When KLiNb2S6 (R32) is calculated with DFT-r2SCAN (remark: doubtful: it includes the strain energy of another functional's geometry), the formation energy per atom is -1.04 eV/atom.